Simulation summary

Task: estimate the LAK on r²SCAN geometries result for an O atom (bonded to 1 In and 2 Ga; to 2 In and 2 Ga without the defect; 2.13 Å from the defect) at an O vacancy (charge 0; the missing O was bonded to 1 In and 2 Ga; nearest metals In at 1.6 Å, Ga at 1.7 Å, Ga at 2.4 Å, Ga at 3.2 Å and Ga at 3.7 Å) in amorphous In-Ga-O with In:Ga = 1:2 (remark: such values missed their lab check; a learned potential made the glass).
Answer: nuclear quadrupole coupling constant C_Q of ¹⁷O 5.70 MHz

Q: What does DFT (r2SCAN) give for an O atom (bonded to 1 Ga and 3 Zn; 3.28 Å from the defect) at an O vacancy holding one H (charge -1; as H on metal; the missing O was bonded to 1 Ga and 3 Zn; nearest metals Zn at 1.7 Å, Zn at 1.9 Å, Ga at 2.2 Å, Zn at 2.6 Å and Ga at 3.2 Å) in amorphous Ga-Zn oxide (Ga:Zn = 1:1) (remark: such values missed their lab check; a learned potential made the glass; metals trap two of the electrons; the sign means little, as η is near 1)?
A: The nuclear quadrupole coupling constant C_Q of ¹⁷O is 1.72 MHz and the electric-field-gradient (EFG) asymmetry η is 0.97.

Q: What does LAK on r²SCAN geometries give for an O atom (bonded to 4 In; 3.17 Å from the defect) at an O vacancy holding two H (charge +2; as one H on metal and a hydroxyl; the missing O was bonded to 3 In; nearest metals In at 2.0 Å, In at 2.1 Å, In at 2.3 Å, Zn at 3.4 Å and In at 3.6 Å) in amorphous In-Zn-O with In:Zn = 5:1 (remark: such values missed their lab check; a learned potential made the glass)?
A: The nuclear quadrupole coupling constant C_Q of ¹⁷O is 1.61 MHz.

Q: What does r²SCAN with semicore states give for an O atom (bonded to 3 Ga at 1.87 to 1.92 Å) (the lower in coupling of 2 such) in amorphous Ga2O3 (defect-free, quenched sample 8) (remark: such values missed their lab check; a learned potential made the glass)?
A: The nuclear quadrupole coupling constant C_Q of ¹⁷O is 4.03 MHz.

Q: What does LAK on r²SCAN geometries give for an O atom (bonded to 1 Ga and 2 Zn; 1.61 Å from the defect) at interstitial H (charge +1; as a hydroxyl; nearest metals Ga at 2.4 Å, Ga at 2.6 Å, Zn at 2.6 Å, Ga at 2.6 Å and Zn at 3.2 Å) in amorphous Ga-Zn-O with Ga:Zn = 2:1 (remark: such values missed their lab check; a learned potential made the glass)?
A: The nuclear quadrupole coupling constant C_Q of ¹⁷O is -3.32 MHz.

Task: estimate the HSE06 on r²SCAN geometries result for an O atom (bonded to 1 In, 1 Ga and 2 Zn; 2.88 Å from the defect) at an O vacancy holding one H (charge -1; as H on metal; the missing O was bonded to 1 In, 2 Ga and 1 Zn; nearest metals Zn at 1.9 Å, Ga at 1.9 Å, In at 2.5 Å, Ga at 2.9 Å and Ga at 3.1 Å) in amorphous InGaZnO4 (remark: such values missed their lab check; a learned potential made the glass; it may ionize in a larger cell; metals trap two of the electrons, and in HSE06 such forms are almost never as stable as charge +1; includes a lasting rearrangement of the glass).
Answer: nuclear quadrupole coupling constant C_Q of ¹⁷O 2.45 MHz

Q: What does LAK on r²SCAN geometries give for an O atom (bonded to 4 Zn at 1.91 to 2.06 Å) in amorphous mixed oxide of indium, gallium and zinc in the atomic proportions 1:1:4 (quenched structure 6, no defects) (remark: such values missed their lab check; a learned potential made the glass)?
A: The nuclear quadrupole coupling constant C_Q of ¹⁷O is 1.64 MHz.

Q: What does LAK on r²SCAN geometries give for an O atom (bonded to 3 Ga; 2.78 Å from the defect) at an O vacancy (charge 0; the missing O was bonded to 2 Ga and 1 Zn; nearest metals Zn at 1.3 Å, Ga at 1.5 Å, Ga at 2.9 Å, Ga at 3.2 Å and Ga at 3.3 Å) in amorphous In-Ga-Zn oxide (In:Ga:Zn = 1:4:1) (remark: such values missed their lab check; a learned potential made the glass)?
A: The nuclear quadrupole coupling constant C_Q of ¹⁷O is 5.66 MHz.

Task: estimate the HSE06 on r²SCAN geometries result for an O atom (bonded to 3 In and 1 Ga; 2.42 Å from the defect) at an O vacancy (charge 0; the missing O was bonded to 1 In and 2 Ga; nearest metals In at 1.5 Å, Ga at 1.8 Å, Ga at 2.5 Å, Ga at 3.0 Å and Ga at 3.6 Å) in amorphous In-Ga-O with In:Ga = 1:1 (remark: such values missed their lab check; a learned potential made the glass).
Answer: nuclear quadrupole coupling constant C_Q of ¹⁷O 1.88 MHz

Q: What does LAK on r²SCAN geometries give for an O atom (bonded to 4 In; 3.07 Å from the defect) at an O vacancy holding one H (charge +1; as H on metal; the missing O was bonded to 3 In and 1 Ga; nearest metals Ga at 1.9 Å, In at 2.3 Å, In at 2.5 Å, In at 2.8 Å and In at 3.5 Å) in amorphous mixed oxide of indium, gallium and zinc in the atomic proportions 10:1:1 (remark: such values missed their lab check; a learned potential made the glass)?
A: The nuclear quadrupole coupling constant C_Q of ¹⁷O is 1.76 MHz.

Task: estimate the LAK on r²SCAN geometries result for an O atom (bonded to 2 In and 1 Ga; 3.85 Å from the defect) at an O vacancy holding one H (charge -1; as H on metal; the missing O was bonded to 1 Ga and 2 Zn; nearest metals Zn at 1.6 Å, Ga at 1.6 Å, Zn at 2.6 Å, Zn at 2.7 Å and Zn at 3.4 Å) in amorphous mixed oxide of indium, gallium and zinc in the atomic proportions 2:1:1 (remark: such values missed their lab check; a learned potential made the glass; it may ionize in a larger cell; metals trap two of the electrons, and in HSE06 such forms are almost never as stable as charge +1).
Answer: nuclear quadrupole coupling constant C_Q of ¹⁷O 4.54 MHz

Q: What does LAK on r²SCAN geometries give for an O atom (bonded to 1 In and 3 Zn; to 1 In and 2 Zn without the defect; 3.00 Å from the defect) at an O vacancy holding two H (charge 0; as two H on metals; the missing O was bonded to 1 Ga and 3 Zn; nearest metals Zn at 1.9 Å, Zn at 2.0 Å, Zn at 2.5 Å, Ga at 3.2 Å and Zn at 3.3 Å) in amorphous mixed oxide of indium, gallium and zinc in the atomic proportions 2:1:3 (remark: such values missed their lab check; a learned potential made the glass)?
A: The nuclear quadrupole coupling constant C_Q of ¹⁷O is 3.81 MHz.